Simulation summary

Calculations on the (11-20) facet of ordered Sn0.5Ge0.5Se0.5Te0.5 (space group R3m, No. 160) (6.3 Å slab) with GGA-PBEsol yield an E_vac − E_VBM of 4.5 eV.
Calculations on neutral Si_Cu in stannite CoCu2SiS4 (32-site supercell) with GGA-PBE (remark: not the ground state; doubtful) yield a near-Fermi-level density of states (DOS, window half-width ≈ 0.4 eV) of 0.324 states/eV per atom.
With r2SCAN+rVV10, we obtain for a thin film exposing the (100) face of FeLaSi (thickness: approx. 8 Å, indexing: ordered cell) a WF of 3.3 eV.
With PET-OMat-S (machine-learned potential), we obtain for the (100) facet of AlNaGe (space group P4/nmm, No. 129) (8.4 Å slab) a γ_surf of 0.5 J m⁻².
With GGA-PBEsol, we obtain for the (10-11) facet of R8 Si (H-terminated 19.8 Å slab) (remark: doubtful: it includes the strain energy of another functional's geometry) a surface energy referenced to the bulk and molecular H2 of 0.181 J m⁻².
Calculations on CrVTe3 (space group R-3, No. 148) with PET-OMat-S (machine-learned potential) yield a formation enthalpy of -0.3 eV atom⁻¹.
Calculations on RuMo (space group P-6m2, No. 187) with GGA-PBEsol yield a cell volume per atom of 14 Å³/atom.
Calculations on antifluorite Mg2Si with RPBE yield a theoretical bandgap energy of 0.2 eV. Experimentally, it has a band gap of 0.77 eV (antifluorite, 0 K).
With r²SCAN, we obtain for TaNbAsP (space group Imm2) a cell volume per atom of 17 Å³/atom.
Calculations on the (100) surface of perovskite NaSbO3 (space group Pnma) (8.2 Å film) with GGA-PBEsol yield a γ_surf of 1.2 J m⁻².
With DFT-LDA, we obtain for RuSi2 (space group Fm-3m, No. 225) a near-Fermi-level density of states (DOS, window half-width ≈ 0.4 eV) of 0.626 states/eV per atom.
Calculations on the (11-20) facet of CrCuS2 (space group R3m, No. 160) (6.9 Å slab) with GGA-PBE yield a WF of 4.8 eV.
With PBE+D3(BJ), we obtain for an isolated sheet of ordered GaSe0.5S0.5 (space group P3m1, No. 156) (3L) a cleavage energy of 0.3 J m⁻².
Calculations on Ag substituting for Co in CsCl-type SiCo (space group Pm-3m) (1 in 16) with GGA-PBE yield a near-Fermi-level density of states (DOS, window half-width ≈ 0.4 eV) of 0.644 states/eV per atom, a spin polarization around the Fermi energy of -36.97 %, a net magnetic moment of the simulation cell (spin only) of 8.164 μB and a highest spin moment of any atom of 0.669 μB.
With GFN1-xTB (tight binding), we obtain for HfGeSi4N8 (space group I-4) a cell volume per atom of 11 Å³/atom.
Calculations on NiCo2Ge2 (space group P3m1) with PET-OMat-S (machine-learned potential) yield a cell volume per atom of 13 Å³/atom.